{"compound": "WMoSi", "space_group": "R3m", "method": "DFT-r2SCAN", "remark": "doubtful: the cell is unstable against strain in DFT", "elastic constant C11 [GPa]": 218.4, "elastic constant C12 [GPa]": 335.8, "elastic constant C13 [GPa]": 184.7, "elastic constant C33 [GPa]": 374.6, "elastic constant C44 [GPa]": -11.35}
{"compound": "CaSi2", "space_group": "I4/mmm", "method": "DFT-PBE", "remark": "doubtful: the cell is unstable against strain in DFT", "elastic constant C11 [GPa]": 54.65, "elastic constant C12 [GPa]": 20.64, "elastic constant C13 [GPa]": -0.11, "elastic constant C33 [GPa]": 152.7, "elastic constant C44 [GPa]": -22.75}
{"compound": "NaSnSi", "space_group": "P4/nmm", "method": "PET-MAD-S 1.6 (machine-learned potential)", "elastic constant C11 [GPa]": 38.85, "elastic constant C12 [GPa]": 43.65, "elastic constant C13 [GPa]": 23.09, "elastic constant C33 [GPa]": 53.91, "elastic constant C44 [GPa]": 15.95}
{"compound": "LiHgN", "space_group": "F-43m", "method": "DFT (LDA)", "remark": "doubtful: the cell is unstable against strain in DFT", "elastic constant C11 [GPa]": 178.3, "elastic constant C12 [GPa]": 63.53, "elastic constant C44 [GPa]": -53.16}
{"compound": "Au2PdSn", "space_group": "P-6m2", "method": "MACE-MPA-0 (machine-learned potential)", "remark": "doubtful: the cell is unstable against strain in DFT", "elastic constant C11 [GPa]": 66.12, "elastic constant C12 [GPa]": 91.81, "elastic constant C13 [GPa]": 71.82, "elastic constant C33 [GPa]": 122.9, "elastic constant C44 [GPa]": 23.47}
{"compound": "Ta2RhCu", "space_group": "I4/mmm", "method": "SevenNet-0 (machine-learned potential)", "elastic constant C11 [GPa]": 200.0, "elastic constant C12 [GPa]": 162.6, "elastic constant C13 [GPa]": 180.2, "elastic constant C33 [GPa]": 258.4, "elastic constant C44 [GPa]": 69.01}